single Cu adatom on Cu(100) under 3% biaxial tensile strain; transition-state theory on r²SCAN+rVV10 (remark: not checked against measurements; the prefactor is assumed, and may be tenfold off); atomic exchange rate per path, adatom with surface atom, at 25 °C: 120 s⁻¹; atomic exchange rate per path, adatom with surface atom, at 100 °C: 15000 s⁻¹; atomic exchange rate per path, adatom with surface atom, at 250 °C: 4e+06 s⁻¹; atomic exchange rate per path, adatom with surface atom, at 400 °C: 8.6e+07 s⁻¹